DFT results

Compound; Space group; System; Functional; Remark; Result; measured
rhombohedral Mg2AsBr; R-3m; biaxially strained by -1% in the (10-10) plane; DFT-PBE; -; theoretical band gap 0.63 eV; -
tetragonal zirconia (ZrO2); P4_2/nmc; -; DFT-r2SCAN; -; static permittivity 55.4; static permittivity 26 (tetragonal, ceramic, 298 K, at 100 kHz)
trigonal Re2SSe2Te; P3m1; -; rev-vdW-DF2; -; theoretical band gap 0.00 eV; -
cubic Ti3Ag; Pm-3m; biaxially strained by +1% in the (001) plane; DFT-PBEsol; doubtful: differences from other cells or methods may come from unequal k-meshes, smearings or other settings; largest spin moment on one atom 0.001 μB; -
orthorhombic W2TiMoSe8; Pmm2; biaxially strained by +2% in the (010) plane; DFT (LDA); -; density of states within about 0.4 eV of the Fermi level 0.321 states/eV per atom; -
hexagonal Ta2TiN3; P-6m2; under 4 GPa pressure; DFT-PBEsol; -; theoretical band gap 0.00 eV; -
B4N3Sb; Imm2; -; PBE+D3(BJ); -; "density 3.206 g/cm³; mean distance to the nearest neighbour 1.493 Å; lattice constant a 2.650 Å; lattice constant b 12.90 Å; lattice constant c 6.274 Å; mean distance from the Sb site to its 3 nearest neighbours 2.309 Å"; -
trigonal ZrSiC2; P3m1; -; WC; -; hole mass (harmonic mean over directions) 1.149 m_e; -
Bi2O2Se; I4/mmm; -; DFT-PBEsol; -; theoretical smallest direct gap 1.546 eV; -
cubic Zr4C3N; Pm-3m; -; PET-OMat-S (machine-learned potential); -; volume 12.8 Å³/atom; -
orthorhombic titanium monosilicide (TiSi); Cmmm; biaxially strained by +1.6% in the (010) plane; DFT-PBEsol; -; "density of states within about 0.2 eV of the Fermi level 0.516 states/eV per atom; energy relative to the unstrained cell 4.290 meV/atom; mean in-plane stress, positive in tension 2.701 GPa"; -
cubic aluminum antimonide (AlSb); F-43m; -; DFT-r2SCAN; -; "Poisson's ratio (Hill average) 0.257; Vickers hardness (empirical estimate) 4.882 GPa; longitudinal speed of sound in a polycrystal 4.864 km/s; transverse speed of sound in a polycrystal 2.782 km/s; elastic Debye temperature 297.6 K"; Poisson's ratio 0.26 (polycrystal, 298 K), Knoop hardness 4 GPa, longitudinal speed of sound 4.85 km/s (298 K), transverse speed of sound 2.84 km/s, Debye temperature 292 K (zincblende, 300 K)
Pb2HfTiO6; P4mm; -; DFT-PBE; -; volume 14.0 Å³/atom; -
trigonal PbSi5C4Ge2; P3m1; -; DFT-PBE; -; theoretical band gap 0.00 eV; -
Mn2Fe3; Fmmm; +2.4% uniaxial strain along [010]; MEAM (force field); -; volume 12.1 Å³/atom; -
monoclinic Sc3YIn2N6; C2/m; -; CHGNet 0.3.0+D3(BJ) (machine-learned potential); -; volume 12.2 Å³/atom; -